Simulation summary

According to PBEsol, a Ga substitutional on Zn in monoclinic Zn₂Hg₃Te₅ (space group Cm, #8) (1 in 6) (remark: doubtful) has a substitution energy E_sub of 0.73 eV.